Na2CN2 (C2/m), (100) surface, 11.8 Å film by sX-LDA => calculated smallest direct gap 3.144 eV
Zn2NI (Pnma) by HISS => calculated smallest direct gap 3.514 eV